With PBEsol, we obtain for Sn3GeS6SeTe in Cm a Sn4S6SeTe–Ge4S6SeTe mixing energy (R3m endmembers as reference) of 9.064 meV/atom.